DFT results

| Formula | Case | Theory | Remark | r(Zn-S), bond formed, in the product geometry [Å] | r(C-Mo), bond formed, in the product geometry [Å] |
|---|---|---|---|---|---|
| monolayer MoS2, with one top S in 16 missing | reaction ZnEt2 → ZnEt* + Et* (dissociative adsorption), 1.40 nm² cell | r2SCAN+rVV10 | a structure isn't fully relaxed | 2.47 | 2.52 |